First-principles data

HSE06 + SOC gives holes in CaSeF6 (space group R-3) a Seebeck coefficient (1e+18 cm⁻³ doping, 900 K) of 818 μV/K, a Seebeck coefficient (1e+19 cm⁻³ doping, 900 K) of 620 μV/K, a Seebeck coefficient (1e+20 cm⁻³ doping, 900 K) of 421 μV/K and a Seebeck coefficient (1e+21 cm⁻³ doping, 900 K) of 221 μV/K.
r²SCAN + SOC gives electrons in Sc4Zr3O12 (space group P1) a Seebeck coefficient (1e+18 cm⁻³ doping, 600 K) of -741 μV/K, a Seebeck coefficient (1e+19 cm⁻³ doping, 600 K) of -543 μV/K, a Seebeck coefficient (1e+20 cm⁻³ doping, 600 K) of -345 μV/K and a Seebeck coefficient (1e+21 cm⁻³ doping, 600 K) of -156 μV/K.